Compound & Space group & Case & Theory & Remark & Result \\
\hline
tetragonal NiCu$_2$Si (nickel copper silicide) & I$\bar{4}$m2 & neutral vacant Ni site (Va$_{\mathrm{Ni}}$), cell size N$_{atoms}$ = 32 & r²SCAN & - & DOS near E$_F$ (about ±0.4 eV) 0.387 states/eV per atom \\
tetragonal Sr-Mg-In-Sn compound SrMg$_2$InSn & I4mm & Sr-site La (La$_{\mathrm{Sr}}$), 1 of 9 replaced & r²SCAN & - & DOS near E$_F$ (about ±0.4 eV) 0.278 states/eV per atom \\
Sc5GeS5 & C2/m & - & HSE12s & - & DOS near E$_F$ (about ±0.4 eV) 0.184 states/eV per atom \\
tetragonal Sc-Ti-Al compound Sc$_{12}$TiAl$_3$ & P4/mmm & Sc-site La (La$_{\mathrm{Sc}}$) (site 1 of 5), 1 of 24 replaced & r²SCAN & - & DOS near E$_F$ (about ±0.4 eV) 1.242 states/eV per atom \\
trigonal Nb$_5$MoC$_3$N$_3$ & P3m1 & neutral vacant N site (Va$_{\mathrm{N}}$) (site 3 of 3), cell size N$_{atoms}$ = 48 & HSE & - & DOS near E$_F$ (about ±0.4 eV) 0.296 states/eV per atom \\
tetragonal Ba-Co-Ga compound BaCoGa$_6$ & P4/mmm & Ga-site Zn (Zn$_{\mathrm{Ga}}$) (next to 5 Ga), 8.33% Zn doping & r2SCAN+rVV10 & - & DOS near E$_F$ (about ±0.4 eV) 0.499 states/eV per atom \\
tetragonal Sc$_5$CSe$_4$ & I4/m & Se-site P (P$_{\mathrm{Se}}$), 1 of 12 replaced & HISS & - & DOS near E$_F$ (about ±0.4 eV) 0.330 states/eV per atom \\
tetragonal Hf-Ti-Zn-Ga compound HfTiZnGa & I$\bar{4}$m2 & neutral Ti-on-Ga antisite (Ti$_{\mathrm{Ga}}$), cell size N$_{atoms}$ = 32 & GGA-PBEsol & - & DOS near E$_F$ (about ±0.4 eV) 0.853 states/eV per atom \\
triclinic Sr-Ag-Zn-Ga compound Sr$_3$Ag$_3$Zn$_7$Ga & P$\bar{1}$ & middle pair & r²SCAN & - & DOS near E$_F$ (about ±0.4 eV) 0.418 states/eV per atom; defect–defect interaction energy (negative if attractive) 0.013 eV \\
cubic Hf-Zr-Mn-Fe compound HfZrMnFe & F$\bar{4}$3m & neutral Zr-on-Mn antisite (Zr$_{\mathrm{Mn}}$), cell size N$_{atoms}$ = 32 & HSE & - & DOS near E$_F$ (about ±0.4 eV) 0.383 states/eV per atom; degree of spin polarisation around E$_F$ 10.89 %; total magnetization of the cell 3.383 μ_B; maximum spin magnetic moment on a single atom 1.018 μ_B \\
ZrCo3B2 & R-3m & Ti substituting for Zr (site 1 of 2), 1 in 6 & r2SCAN+rVV10+SOC & - & DOS near E$_F$ (about ±0.4 eV) 0.508 states/eV per atom \\
tetragonal Mn-Au-Ag compound MnAu$_2$Ag & I$\bar{4}$m2 & Ag-site Pd (Pd$_{\mathrm{Ag}}$), 1 of 9 replaced & DFT-LDA & - & DOS near E$_F$ (about ±0.4 eV) 0.431 states/eV per atom; degree of spin polarisation around E$_F$ -32.85 %; total magnetization of the cell 38.21 μ_B; maximum spin magnetic moment on a single atom 4.121 μ_B \\
hexagonal FeCo$_6$P$_4$ (iron cobalt phosphide) & P$\bar{6}$m2 & - & r2SCAN+rVV10 & not the ground state; doubtful: the run may have ended in a false, metastable or unconverged electronic or spin state & DOS near E$_F$ (about ±0.4 eV) 0.567 states/eV per atom; degree of spin polarisation around E$_F$ -37.12 %; maximum spin magnetic moment on a single atom 3.095 μ_B \\
Sc2InSe & P63/mmc & - & r²SCAN & - & DOS near E$_F$ (about ±0.4 eV) 0.563 states/eV per atom \\
tetragonal ZrW$_4$O$_{12}$ (zirconium tungsten oxide) & I4/mmm & - & GGA-PBEsol & - & DOS near E$_F$ (about ±0.4 eV) 0.260 states/eV per atom \\
rhombohedral WTi$_2$VC$_4$ (tungsten titanium vanadium carbide) & R$\bar{3}$m & W-site Zr (Zr$_{\mathrm{W}}$), 1 of 4 replaced & r2SCAN+rVV10 & - & DOS near E$_F$ (about ±0.4 eV) 0.358 states/eV per atom \\
orthorhombic La$_2$PtNi$_4$Sb$_3$ (lanthanum platinum nickel antimonide) & C222 & Sb-site Cd (Cd$_{\mathrm{Sb}}$) (5-fold site), 1 of 9 replaced & SOGGA & - & DOS near E$_F$ (about ±0.4 eV) 0.740 states/eV per atom \\
tetragonal LaPdSi (lanthanum palladium silicide) & I4$_1$md & La-site Gd (Gd$_{\mathrm{La}}$), 10% Gd doping & HSE & - & DOS near E$_F$ (about ±0.4 eV) 0.480 states/eV per atom; degree of spin polarisation around E$_F$ 0.71 %; total magnetization of the cell 7.147 μ_B; maximum spin magnetic moment on a single atom 7.141 μ_B \\
Au4Ag & C2/m & Cd substituting for Au, 1 in 24 & r²SCAN & - & DOS near E$_F$ (about ±0.4 eV) 0.261 states/eV per atom \\
hexagonal Hf$_3$C$_2$Sb & P6$_3$/mmc & neutral native Hf interstitial (Hf$_{\mathrm{i}}$), cell size N$_{atoms}$ = 36 & optB88-vdW & - & DOS near E$_F$ (about ±0.4 eV) 0.358 states/eV per atom \\
monoclinic Ti$_4$Ta$_3$NbC$_8$ (titanium tantalum niobium carbide) & C2/m & C-site P (P$_{\mathrm{C}}$) (site 2 of 4), 6.25% P doping & GGA-PBEsol & - & DOS near E$_F$ (about ±0.4 eV) 0.322 states/eV per atom \\
tetragonal Ti-Ru-Al compound TiRuAl$_5$ & P4/mmm & Ru-site Co (Co$_{\mathrm{Ru}}$), 1 of 4 replaced & r2SCAN+SOC & - & DOS near E$_F$ (about ±0.4 eV) 0.395 states/eV per atom \\
tetragonal Hf-Nb-Pd compound Hf$_2$NbPd$_9$ & P4/mmm & neutral vacant Hf site (Va$_{\mathrm{Hf}}$), cell size N$_{atoms}$ = 24 & TM & - & DOS near E$_F$ (about ±0.4 eV) 0.300 states/eV per atom \\
cubic Sc-Ir compound Sc$_2$Ir & Fd$\bar{3}$m & Sc-site Ti (Ti$_{\mathrm{Sc}}$) (6-fold site), 1 of 16 replaced & HSE & - & DOS near E$_F$ (about ±0.4 eV) 0.658 states/eV per atom \\